DFT results

[MS-PBEl] SrZn2AlGe in I4mm, no. 107: mean atomic volume = 20.7 Å³ per atom
[DFT-HSE06] TiMoGeC3 in P3m1, no. 156, (0001) in-plane biaxial strain of -1.6%: mean atomic volume = 12.3 Å³ per atom
[DFT-HSE06] BiSbS3 in P2_1/m, no. 11: mean atomic volume = 26.7 Å³ per atom
[DFT-PBEsol] RbCdIrBrCl5 in P1, no. 1: mean atomic volume = 29.9 Å³ per atom
[GAM] Pd6InSn in Fm-3m, no. 225: mean atomic volume = 17.0 Å³ per atom
[DFT-r2SCAN] BaSrF2 in R-3m: mean atomic volume = 28.4 Å³ per atom
[PBEsol+D3] BaSrTe2 in R-3m: mean atomic volume = 38.0 Å³ per atom
[DFT-PBEsol] RbGeSbBr6 in P312, no. 149, uniaxial strain ε = +2% along [0001]: mean atomic volume = 37.9 Å³ per atom